Simulation summary

1. orthorhombic C1 K4 O6 Zr1 [Imm2, No. 44]: DFT-r2SCAN harmonic mean of the directional hole effective masses 3.734 mₑ